Calculated properties

| crystal | space group | case | method | remark | result |
|---|---|---|---|---|---|
| tetragonal Sc3ZrSn2 | P-4m2, no. 115 | - | HSE12 | doubtful: the average over energy may be far from the value at the Fermi level itself, and can even change the other way | N(E) within ~0.4 eV of EF 0.484 states/eV per atom |
| Ti3TaIn2C2 | P3m1 | (11-20) surface, 4.7 Å film | r²SCAN+SOC | doubtful: it includes the strain energy of another functional's geometry | E_surf 2.3 J m⁻² |
| monoclinic Zr3FeCu | C2/m, no. 12 | (110)-oriented surface, 9.1-Å-thick slab | r²SCAN | - | average nearest-neighbor distance 2.422 Å; separation of the film's two opposite outermost atomic planes 8.694 Å; shortest interatomic distance d_min 2.190 Å |
| trigonal SnPt2S4Se2 | P3m1, no. 156 | neutral point defect Se_{Sn}, 36-site supercell, all Δμ = 0 relative to the elemental phases | mBEEF | doubtful: it includes the strain energy of another functional's geometry | defect formation energy 2.1 eV |
| Hf2Sn2PtSe10 | - | As substituting for Se (site 3 of 10) in a sheet, 10% As | HSE | doubtful | vacuum work function 5.8 eV |
| tetragonal Co3CuAl4 | P4/mmm, no. 123 | neutral point defect V_{Co} (site 2 of 2), supercell of 32 atoms | r²SCAN | - | N(E) within ~0.4 eV of EF 0.388 states/eV per atom |
| HfSn4SSe9 | - | point defect Cl_{Se} (site 2 of 9) in a sheet, substituted fraction x = 1/18 | AM05 | doubtful: it includes the strain energy of another functional's geometry | substitution energy -1.2 eV |
| Ta2WMoC4 | P3m1 | (11-20) surface, 4.4 Å film | optB88-vdW | doubtful: it includes the strain energy of another functional's geometry | E_surf 3.4 J m⁻² |
| orthorhombic Mg2ZnO3 | Cmmm, no. 65 | neutral point defect V_{O} (site 2 of 4), supercell of 48 atoms | HSE | - | calculated largest Eg near the Fermi energy 3.143 eV; calculated energy gap between occupied and unoccupied states 3.143 eV |
| tetragonal Ga4AlSb5 | I-4m2, no. 119 | (100)-oriented surface, 8.7-Å-thick slab | r²SCAN | - | E_vac − E_VBM 4.8 eV |
| trigonal NbMo3N4 | P3m1, no. 156 | - | AM05 | - | N(E) within ~0.4 eV of EF 0.370 states/eV per atom |
| Ba2SeTe | Pmmn | (100) surface, 11.9 Å film | HSE | - | conduction band minimum below the vacuum level 2.2 eV |